Computed values

Crystal	Space group	Case	Functional	Closest He-N contact [Å]	Closest He-Ta contact [Å]	off-centre distance of helium from the closest ideal nitrogen site (vacated) [Å]
hexagonal TaN	P-6m2	V_N–He complex, He next to 2 N and 4 Ta	r2SCAN	2.08	2.13	1.11